Simulation summary

Calculations on the Mg_Si–Hᵢ center in 4H-SiC (in its lowest form at each charge) with DFT (r2SCAN) (remark: one charge would lose its carrier to a band; not checked against measurements) yield an E(+/0) - E_VBM of -0.01 eV, a pressure coefficient of the energy separation from the VBM up to the (+1/0) level of 5 meV/GPa and a pressure dependence of the (+1/0) level depth below E_C, d(E_C − E_T)/dP of -3 meV/GPa.